* CuAgAl2Br8 [C2]: DFT (PBEsol) (remark: doubtful: it relaxed to a cell whose proportions differ from the given one's by over 8%) hole effective mass m_h* harmonically averaged over directions 3.400 mₑ, Hill-averaged shear modulus G_H 4.85 GPa, E_Hill 12.06 GPa, ω_max(Γ) of the simulation cell 400.1 cm-1, Poisson's ratio (Voigt–Reuss–Hill average) 0.244, polycrystalline longitudinal elastic wave velocity v_l 1.911 km s⁻¹
* LaYSe3 [Fdd2]: rVV10 hole effective mass m_h* harmonically averaged over directions 0.647 mₑ
* ordered K0.5Rb0.5HI2 [I422]: DFT-LDA hole effective mass m_h* harmonically averaged over directions 0.669 mₑ, Hill-averaged shear modulus G_H 6.43 GPa, E_Hill 16.83 GPa, ω_max(Γ) of the simulation cell 992.7 cm-1, mixing energy relative to RbHI2 and KHI2 in the I4/mcm structure 2.687 meV per atom, Poisson's ratio (Voigt–Reuss–Hill average) 0.309
* Rb3CdH5 [I4/mcm]: mBEEF hole effective mass m_h* harmonically averaged over directions 1.570 mₑ
* ZnGa2Se2Te2 [P1]: r2SCAN+D3(BJ)-ATM hole effective mass m_h* harmonically averaged over directions 0.296 mₑ
* MgSnS3 [R-3]: HLE17 hole effective mass m_h* harmonically averaged over directions 0.986 mₑ
* Pb3MgS4 [R-3m]: DFT-LDA (remark: doubtful: the gap is so narrow that the bands may be inverted) hole effective mass m_h* harmonically averaged over directions 0.163 mₑ
* TiSiC2 [R3m]: r2SCAN-L hole effective mass m_h* harmonically averaged over directions 1.466 mₑ
* Hf2ZrS5Se [Cm]: r2SCAN+D3(BJ) hole effective mass m_h* harmonically averaged over directions 0.768 mₑ
* ordered Mg0.5Cd0.25Zn0.25S [R3m]: r2SCAN meta-GGA hole effective mass m_h* harmonically averaged over directions 1.186 mₑ
* Cd2HgS2Se [P1]: HSE06+D3(BJ) hole effective mass m_h* harmonically averaged over directions 0.758 mₑ
* ordered Cs0.5Rb0.25K0.25H [Cmmm]: DFT (PBEsol) (remark: doubtful) hole effective mass m_h* harmonically averaged over directions 0.657 mₑ
* Pb2GeS2Se [I4/mmm]: r2SCAN meta-GGA hole effective mass m_h* harmonically averaged over directions 0.152 mₑ
* Rb5NaSOTe [P4mm]: TM hole effective mass m_h* harmonically averaged over directions 1.964 mₑ, mixing energy relative to Rb5NaO2Te and Rb5NaS2Te in the P4/mmm structure 6.972 meV per atom
* Sr2InO3H [I4mm]: DFT (PBEsol) hole effective mass m_h* harmonically averaged over directions 0.695 mₑ
* K2BaSnI6 [R3]: r2SCAN+D3(BJ)+SOC (remark: doubtful) hole effective mass m_h* harmonically averaged over directions 1.534 mₑ
* ordered CdSiP0.5SbAs0.5 [C2]: DFT (PBEsol) (remark: doubtful: the gap is so narrow that the bands may be inverted) hole effective mass m_h* harmonically averaged over directions 0.082 mₑ
* Cs4H4S2TeSe [Cm]: DFT (PBEsol) (remark: doubtful) hole effective mass m_h* harmonically averaged over directions 0.917 mₑ
* BeCdHgS3 [P3m1]: r2SCAN meta-GGA hole effective mass m_h* harmonically averaged over directions 0.414 mₑ
* ordered Al2Se1.5S1.5 [Cm]: r2SCAN+D4 (remark: doubtful) hole effective mass m_h* harmonically averaged over directions 0.678 mₑ
* ordered Ba0.8Ca0.2S [I4/mmm]: LMBJ hole effective mass m_h* harmonically averaged over directions 0.901 mₑ
* Be3Zn3S4Te2 [P3m1]: r2SCAN meta-GGA hole effective mass m_h* harmonically averaged over directions 0.372 mₑ
* CsHgBrCl2 [P21/m]: PBEsol+D3 (remark: doubtful) hole effective mass m_h* harmonically averaged over directions 1.621 mₑ
* InRhF6 [R-3]: rev-vdW-DF2 (remark: doubtful) hole effective mass m_h* harmonically averaged over directions 6.195 mₑ